First-principles data

formula, space group, functional, incompressibility [GPa]
Ni3Pd, "P4/mmm, #123", DFT (r2SCAN), 207
KTl3Zn2B4O10, "P-1, #2", DFT (r2SCAN), 27
Ti4GaC2, "R-3m, #166", DFT (r2SCAN), 105
Zr2Ge3, "Pmmn, #59", DFT (r2SCAN), 122
ordered CoSn0.0625Si0.9375, "R3, #146", DFT (r2SCAN), 235
ZrNbGa4, Pmc21, DFT (r2SCAN), 126
Gd16Bi2O27, "C2/m, #12", DFT (r2SCAN), 132
MgSi2C2, "R-3m, #166", DFT (r2SCAN), 168